First-principles data

- amorphous In₃GaZn₂O₈ with an amorphous HfO₂ overlayer, Hf atom (bonded to 6 O at 2.00 to 2.33 Å; 2.2 Å from the defect's centre; at the interface) at an O vacancy (charge +2; 0.1 Å into the amorphous HfO2 from the interface) in a stack: HSE06 ΔSCF (remark: atoms' shifts narrowly missed their lab check; one small model of the interface; includes a wider rearrangement of the stack; atoms move off their sites; the frozen core made Hf's shifts 21% too large in test molecules) hafnium 4f binding energy minus its average over the interior of the amorphous HfO₂ lacking the defect 0.32 eV
- monoclinic hafnium dioxide (space group P2₁/c), defect pair of magnesium incorporated on the hafnium sublattice and sulfur incorporated on the oxygen sublattice, charge -2, on the O site with 3 Hf at 2.04 to 2.14 Å, atom: Hf with 6 O at 2.04 to 2.27 Å and 1 S at 2.49 Å, 2.5 Å from the defect: PBEsol ΔSCF on r2SCAN geometries (remark: such values missed their lab check, which had only other elements; the frozen core may make Hf's shifts 10 to 20% too large) change in hafnium 4f binding energy from its perfect-crystal value -0.62 eV
- amorphous HfO2 on amorphous In2O3, Hf atom (bonded to 6 O at 2.02 to 2.23 Å; 3.3 Å from the defect's centre; 0.6 Å into the amorphous HfO2 from the interface) at an O vacancy with added N (charge +5; 1.6 Å into the amorphous In2O3 from the interface) in a stack: HSE06 ΔSCF (remark: atoms' shifts narrowly missed their lab check; one small model of the interface; includes a wider rearrangement of the stack; atoms move off their sites; the frozen core made Hf's shifts 21% too large in test molecules) EB(Hf 4f, with defect) − EB(Hf 4f, same atom without defect) 0.68 eV
- m-HfO₂(001) on a-SiO₂, Hf atom (bonded to 8 O at 2.05 to 2.60 Å; 3.3 Å from the defect's centre; 1.4 Å into the monoclinic HfO2 from the interface) at an O vacancy with added N (charge +2; spin moment 1 μB; 0.3 Å into the amorphous SiO2 from the interface) in a stack: PBEsol ΔSCF on HSE06 geometries (remark: atoms' shifts narrowly missed their lab check; one small model of the interface; the mean of any spin-split line; includes a wider rearrangement of the stack; atoms move off their sites; the frozen core made Hf's shifts 21% too large in test molecules) shift in the hafnium 4f binding energy from its average in the interior of the monoclinic HfO₂ in the structure without the defect 0.95 eV
- amorphous InGa₃Zn₂O₈ with an amorphous HfO₂ overlayer, Hf atom (bonded to 5 O at 2.04 to 2.40 Å and 1 N at 2.04 Å; bonded to the added N; 2.4 Å into the amorphous HfO2 from the interface) at an O vacancy with added N (charge -1; 1.0 Å into the amorphous HfO2 from the interface) in a stack: PBEsol ΔSCF on HSE06 geometries (remark: atoms' shifts narrowly missed their lab check; one small model of the interface; the frozen core made Hf's shifts 21% too large in test molecules) EB(Hf 4f, with defect) − EB(Hf 4f, same atom without defect) -0.69 eV, ΔEB^initial(Hf 4f) vs. the same atom without the defect -0.61 eV, Hf 4f chemical shift due to final-state effects, relative to the same atom in the defect-free system -0.08 eV
- amorphous InGaZnO₄ with an amorphous HfO₂ overlayer, Hf atom (bonded to 6 O at 1.96 to 2.41 Å; 2.8 Å from the defect's centre; 4.6 Å into the amorphous HfO2 from the interface) at interstitial H (charge +1; 3.3 Å into the amorphous HfO2 from the interface) in a stack: HSE06 ΔSCF (remark: atoms' shifts narrowly missed their lab check; one small model of the interface; the frozen core made Hf's shifts 21% too large in test molecules) EB(Hf 4f, with defect) − EB(Hf 4f, same atom without defect) 0.33 eV
- monoclinic HfO₂(010) with platinum(111) top and bottom electrodes, Hf atom (bonded to 6 O at 2.01 to 2.23 Å and 1 Pt at 3.43 Å; 2.2 Å from the defect's centre; 2.6 Å into the monoclinic HfO2(010) from the electrode's outer plane) at an O vacancy (4.1 Å into the monoclinic HfO2(010) from the electrode's outer plane) in a stack: PBEsol ΔSCF on r2SCAN geometries (remark: atoms' shifts narrowly missed their lab check; one small model of the interface; atoms move off their sites; the defect has rebonded away from its first site; the shift's zero is unsure by a few tenths of an eV; the frozen core made Hf's shifts 21% too large in test molecules) Hf 4f core-level shift relative to the mean binding energy 3 to 5.5 Å from the metal in defect-free monoclinic HfO₂(010) -0.20 eV, Hf 4f binding energy shift due to initial-state effects, taking as reference the mean line 3 to 5.5 Å from the metal in the defect-free monoclinic HfO₂(010) film 0.27 eV, final-state contribution to the Hf 4f core-level shift relative to the average line 3 to 5.5 Å from the metal in defect-free monoclinic HfO₂(010) -0.47 eV
- amorphous SiO₂ with an amorphous Hf₀.₅Zr₀.₅O₂ overlayer, Hf atom (bonded to 6 O at 1.97 to 2.17 Å; 4.0 Å from the defect's centre; 3.3 Å into the amorphous Hf0.5Zr0.5O2 from the interface) at interstitial H (charge -1; 3.0 Å into the amorphous Hf0.5Zr0.5O2 from the interface) in a stack: HSE06 ΔSCF (remark: atoms' shifts narrowly missed their lab check; one small model of the interface; the frozen core made Hf's shifts 21% too large in test molecules) hafnium 4f binding energy minus its average over the interior of the amorphous Hf₀.₅Zr₀.₅O₂ lacking the defect -0.37 eV
- monolayer MoS₂ capped with amorphous HfO₂, Hf atom (bonded to 7 O at 2.01 to 2.73 Å; 2.5 Å from the defect's centre; 5.3 Å into the amorphous HfO2 from the interface) at an O vacancy (charge +2; 5.1 Å into the amorphous HfO2 from the interface) in a stack: HSE06 ΔSCF on HSE06+D3(BJ) geometries (remark: atoms' shifts narrowly missed their lab check; one small model of the interface; includes a wider rearrangement of the stack; the frozen core made Hf's shifts 21% too large in test molecules) EB(Hf 4f, with defect) − EB(Hf 4f, same atom without defect) 0.66 eV
- HfO₂-on-SiO₂ dielectric stack on the (110) surface of silicon, Hf atom (bonded to 6 O at 1.96 to 2.16 Å; 5.5 Å from the defect's centre; 1.4 Å into the amorphous HfO2 from the SiO2/HfO2 interface nearest the channel's lower face) at interstitial H (charge +1; 1.5 Å into the amorphous SiO2 from the Si/SiO2 interface at the channel's lower face) in a stack: HSE06 ΔSCF (remark: atoms' shifts narrowly missed their lab check; one small model of the interface; a final state kept from drawing electrons into an empty level; the frozen core made Hf's shifts 21% too large in test molecules) hafnium 4f binding energy minus its average over the interior of the amorphous HfO₂ lacking the defect 0.16 eV
- cubic yttrium(III) oxide (space group Ia3̄), defect pair of aluminum incorporated on the yttrium sublattice and hafnium incorporated on the yttrium sublattice, charge +1, on the Y site with 6 O at 2.25 to 2.33 Å and the Y site with 6 O at 2.28 Å, atom: Hf with 6 O at 2.02 to 2.19 Å, part of the defect: r2SCAN ΔSCF (remark: such values missed their lab check, which had only other elements; the frozen core may make Hf's shifts 10 to 20% too large) Hf 4f core-level shift with respect to Hf_Y in the +1 charge state -0.48 eV, Hf 4f initial-state CLS vs. Hf_Y (q = +1) -0.51 eV, core-hole screening contribution to the Hf 4f binding-energy shift with respect to substitutional Hf_Y with charge +1 0.03 eV
- rhombohedral LaAlO3 (space group R-3c), Hf on Al's site next to Sr on La's site, charge 0, atom: Hf with 6 O at 2.00 to 2.03 Å, part of the defect: HSE06 ΔSCF on r2SCAN geometries (remark: such values missed their lab check, which had only other elements; the frozen core may make Hf's shifts 10 to 20% too large) Hf 4f core-level shift with respect to Hf_Al in the +1 charge state -0.14 eV
- m-zirconium oxide, defect pair of hafnium incorporated on the zirconium sublattice and nitrogen incorporated on the oxygen sublattice, charge -1, on the O site with 4 Zr at 2.15 to 2.27 Å, atom: Hf with 6 O at 2.07 to 2.27 Å and 1 N at 2.18 Å, part of the defect: PBEsol ΔSCF on r2SCAN geometries (remark: such values missed their lab check, which had only other elements; the frozen core may make Hf's shifts 10 to 20% too large) Hf 4f core-level shift with respect to Hf_Zr in the 0 charge state -0.42 eV
- wurtzite aluminium nitride (space group P6₃mc), defect pair of germanium incorporated on the aluminum sublattice and hafnium incorporated on the aluminum sublattice, charge -2, atom: Hf with 4 N at 2.01 to 2.29 Å and 1 Ge at 2.47 Å, part of the defect: HSE06 ΔSCF on r2SCAN geometries (remark: such values missed their lab check, which had only other elements; the frozen core may make Hf's shifts 10 to 20% too large) Hf 4f core-level shift with respect to Hf_Al in the +1 charge state -3.60 eV
- α-aluminium oxide (space group R3̄c), defect pair of hafnium incorporated on the aluminum sublattice and a hydrogen interstitial, charge -2, atom: Hf with 1 H at 1.83 Å, 6 O at 2.05 to 2.26 Å and 1 Al at 2.56 Å, part of the defect: r2SCAN ΔSCF (remark: such values missed their lab check, which had only other elements; the frozen core may make Hf's shifts 10 to 20% too large) Hf 4f core-level shift with respect to Hf_Al in the +1 charge state -4.22 eV, Hf 4f initial-state CLS vs. Hf_Al (q = +1) -3.72 eV, core-hole screening contribution to the Hf 4f binding-energy shift with respect to substitutional Hf_Al with charge +1 -0.50 eV
- HfO2 on Si(001), Hf atom (bonded to 5 O at 1.99 to 2.29 Å and 1 Si at 3.15 Å; 3.2 Å from the defect's centre; 2.3 Å into the amorphous HfO2 from the interface) at a Si dangling bond (backed by three Si) (charge -1; 0.3 Å into the Si from the interface) in a stack: PBEsol ΔSCF on HSE06 geometries (remark: atoms' shifts narrowly missed their lab check; one small model of the interface; the frozen core made Hf's shifts 21% too large in test molecules) hafnium 4f binding energy minus its average over the interior of the amorphous HfO₂ lacking the defect -0.08 eV, initial-state term of the Hf 4f XPS chemical shift, measured from the mean peak position within the amorphous HfO₂ layer of the model without the defect 0.28 eV, core-hole screening part of the hafnium 4f XPS peak shift from the mean position inside the defect-free amorphous HfO₂ layer -0.36 eV
- Mo(110)–monoclinic HfO₂(010)–Mo(110) junction with O added at an areal density of 5.6 nm⁻², Hf atom (bonded to 6 O at 2.04 to 2.23 Å; 2.1 Å from the defect's centre; 3.2 Å into the monoclinic HfO2(010) from the electrode's outer plane) at an O vacancy (4.4 Å into the monoclinic HfO2(010) from the electrode's outer plane) in a stack: r2SCAN ΔSCF (remark: atoms' shifts narrowly missed their lab check; one small model of the interface; the frozen core made Hf's shifts 21% too large in test molecules) EB(Hf 4f, with defect) − EB(Hf 4f, same atom without defect) -0.56 eV
- beta-Si3N4 (space group P63/m), Hf on Si's site next to P on Si's site, charge +1, atom: Hf with 5 N at 1.98 to 2.78 Å, part of the defect: HSE06 ΔSCF on r2SCAN geometries (remark: such values missed their lab check, which had only other elements; the frozen core may make Hf's shifts 10 to 20% too large) Hf 4f core-level shift with respect to Hf_Si in the 0 charge state 0.67 eV
- HfZrO₄ (hafnium zirconate) (space group Pc), defect pair of lanthanum incorporated on the hafnium sublattice and nitrogen incorporated on the oxygen sublattice, polar orthorhombic phase, Hf and Zr in alternate (001) planes, charge 0, on the O site with 2 Hf at 2.12 to 2.24 Å and 2 Zr at 2.15 to 2.26 Å, atom: Hf with 6 O at 2.00 to 2.24 Å and 1 N at 2.14 Å, 2.1 Å from the defect: r2SCAN ΔSCF (remark: such values missed their lab check, which had only other elements; the frozen core may make Hf's shifts 10 to 20% too large) change in hafnium 4f binding energy from its perfect-crystal value -0.30 eV, initial-state component of the hafnium 4f XPS chemical shift, referenced to the defect-free host -0.24 eV, final-state contribution to the Hf 4f core-level shift relative to the perfect crystal -0.06 eV
- Ti₃AlC(001)/monoclinic HfO₂(001)/Ti₃AlC(001), Hf atom (bonded to 4 O at 1.96 to 2.47 Å, 1 Cl at 2.95 Å, 1 Al at 2.99 Å and 1 Ti at 3.24 Å; bonded to the added Cl; 2.6 Å into the monoclinic HfO2(001) from the electrode's outer plane) at Cl on O's site (2.2 Å into the monoclinic HfO2(001) from the electrode's outer plane) in a stack: r2SCAN ΔSCF (remark: atoms' shifts narrowly missed their lab check; one small model of the interface; the stack's own moments are left out; without the defect, a final state screened by an electron from the metal, up to 1 eV under the poorly screened one; a final state screened by an electron from the metal, up to 1 eV under the poorly screened one; the frozen core made Hf's shifts 21% too large in test molecules) EB(Hf 4f, with defect) − EB(Hf 4f, same atom without defect) -0.15 eV
- amorphous Al₂O₃ with an amorphous HfO₂ overlayer, Hf atom (bonded to 6 O at 2.07 to 2.26 Å and 1 Al at 3.10 Å; 2.1 Å from the defect's centre; 1.4 Å into the amorphous HfO2 from the interface) at an O vacancy (charge 0; 0.1 Å into the amorphous Al2O3 from the interface) in a stack: HSE06 ΔSCF (remark: atoms' shifts narrowly missed their lab check; one small model of the interface; a lower structure may be missing; the frozen core made Hf's shifts 21% too large in test molecules) EB(Hf 4f, with defect) − EB(Hf 4f, same atom without defect) -0.45 eV